DFT results

We ran DFT (r2SCAN) on a Zn atom (bonded to 4 O; 3.54 Å from the defect) at an O vacancy holding two H (charge +2; as one H on metal and a hydroxyl; the missing O was bonded to 4 In; nearest metals In at 2.3 Å, In at 2.3 Å, In at 2.3 Å, In at 2.6 Å and Ga at 3.6 Å) in low-density non-crystalline InGaZnO₄ (mass density 5.53 g/cm³) (remark: not checked against measurements; a learned potential made the glass; without the cell's charged background, about 0.2 eV higher per unit of positive charge; with the core hole its sign may differ) and found that its initial-state Zn 1s binding-energy shift (relative to its element's mean in the defect-free film) is 0.26 eV and its initial-state Zn 1s binding-energy shift (relative to the same atom without the defect) is 0.03 eV.
When a Zn atom (neighbours O at 1.83, 1.91 and 2.20 Å; H at 1.65 Å; nearest metal Ga at 2.74 Å; 1.65 Å from the defect) at an O vacancy holding one H (charge +1; as H on metal; the missing O was bonded to 1 In and 3 Zn; nearest metals Zn at 1.8 Å, In at 2.1 Å, Zn at 2.3 Å, Zn at 2.5 Å and Zn at 3.6 Å) in amorphous oxide with a metal composition of In:Ga:Zn = 1:1:2 is calculated with DFT (r2SCAN) (remark: not checked against measurements; a learned potential made the glass; without the cell's charged background, about 0.2 eV higher per unit of positive charge; with the core hole its sign may differ), the initial-state Zn 1s binding-energy shift (relative to its element's mean in the defect-free film) is 0.74 eV and the initial-state Zn 1s binding-energy shift (relative to the same atom without the defect) is 0.97 eV.
We ran DFT (r2SCAN) on a Zn atom (bonded to 4 O; 1.91 Å from the defect) at an O vacancy (charge +2; the missing O was bonded to 4 Zn; nearest metals Zn at 1.9 Å, Zn at 2.0 Å, Zn at 2.1 Å, Zn at 2.5 Å and Zn at 2.9 Å) in amorphous indium-zinc oxide (1:5 In:Zn) (remark: not checked against measurements; a learned potential made the glass; without the cell's charged background, about 0.2 eV higher per unit of positive charge; with the core hole its sign may differ) and found that its initial-state Zn 1s binding-energy shift (relative to its element's mean in the defect-free film) is 0.32 eV and its initial-state Zn 1s binding-energy shift (relative to the same atom without the defect) is 0.06 eV.
When a Zn atom (bonded to 4 O; 3.19 Å from the defect) at interstitial H (charge -1; as a hydroxyl; nearest metals Zn at 2.2 Å, Ga at 2.5 Å, Ga at 2.7 Å, In at 2.8 Å and Ga at 3.0 Å) in amorphous oxide with a metal composition of In:Ga:Zn = 1:3:2 is calculated with DFT (r2SCAN) (remark: not checked against measurements; a learned potential made the glass; it may ionize in a larger cell; metals trap two of the electrons, and in HSE06 such forms are almost never as stable as charge +1; includes a lasting rearrangement of the glass; without the cell's charged background, about 0.2 eV higher per unit of positive charge; with the core hole its sign may differ), the initial-state Zn 1s binding-energy shift (relative to its element's mean in the defect-free film) is -0.12 eV and the initial-state Zn 1s binding-energy shift (relative to the same atom without the defect) is 0.07 eV.
When a Zn atom (bonded to 5 O; to 4 O without the defect; 3.52 Å from the defect) at an O vacancy (charge 0; the missing O was bonded to 1 In and 3 Zn; nearest metals Zn at 1.7 Å, In at 1.9 Å, Zn at 2.1 Å, Zn at 2.4 Å and Zn at 3.2 Å) in amorphous In-Zn oxide (In:Zn = 1:3) is calculated with DFT (r2SCAN) (remark: not checked against measurements; a learned potential made the glass; it may ionize in a larger cell; with the core hole its sign may differ), the initial-state Zn 1s binding-energy shift (relative to its element's mean in the defect-free film) is 0.02 eV and the initial-state Zn 1s binding-energy shift (relative to the same atom without the defect) is 0.02 eV.
We ran DFT (r2SCAN) on a Zn atom (bonded to 5 O; to 4 O without the defect; 3.78 Å from the defect) at interstitial H (charge +1; as a hydroxyl; nearest metals Zn at 2.3 Å, Ga at 2.5 Å, Zn at 2.5 Å, In at 2.6 Å and Zn at 2.9 Å) in amorphous oxide with a metal composition of In:Ga:Zn = 1:1:4 (remark: not checked against measurements; a learned potential made the glass; includes a lasting rearrangement of the glass; without the cell's charged background, about 0.2 eV higher per unit of positive charge; with the core hole its sign may differ) and found that its initial-state Zn 1s binding-energy shift (relative to its element's mean in the defect-free film) is 0.38 eV and its initial-state Zn 1s binding-energy shift (relative to the same atom without the defect) is -0.01 eV.